First-principles data

wurtzite AlN in P63mc, Li on Al's site next to Y on Al's site, charge -1, spin 1/2, about Cs symmetry, nucleus: N with 3 Al at 1.82 to 1.84 Å and 1 Li at 1.95 Å, 3.08 Å from the atom with the most spin, mean of 2 alike
functional: HSE06
¹⁴N principal hyperfine coupling constant (smallest in magnitude): 2.27 MHz
nitrogen-14 hyperfine interaction tensor eigenvalue with the middle absolute value: 2.27 MHz
¹⁴N HFC tensor principal value of greatest magnitude: 12.1 MHz
core contribution to A_iso(¹⁴N): -3.08 MHz

h-BN in P63/mmc, B on N's site next to Mg on B's site, at the measured lattice, charge +2, spin 1/2, about Cs symmetry, nucleus: N with 3 B at 1.45 to 1.49 Å, 3.11 Å from the atom with the most spin, mean of 2 alike
functional: HSE06
¹⁴N principal hyperfine coupling constant (smallest in magnitude): -0.32 MHz
nitrogen-14 hyperfine interaction tensor eigenvalue with the middle absolute value: -0.56 MHz
¹⁴N HFC tensor principal value of greatest magnitude: 3.79 MHz
core contribution to A_iso(¹⁴N): -1.30 MHz